Simulation summary

Experiment gives GaN (P63mc) an ionisation energy of 7.5 eV (p-type; sum of electron affinity and band gap). When the (110) surface of zinc-blende GaN in F-43m (9.5 Å film) is calculated with DFT-PBEsol, the ionisation energy is 5.84 eV.

We ran RPBE on the (101) facet of tetragonal PtS (12.2 Å film) and found that its ionisation energy is 5.31 eV.